Simulation summary

According to PBE, the (100) surface of PbFCl-type BrFSr (8.3 Å film) has an ionization energy of 6.2 eV.

At the r2SCAN level, the (10-10) surface of Hf3As2S3 (space group P-62m) (6.2 Å film) shows an ionization energy of 3.6 eV.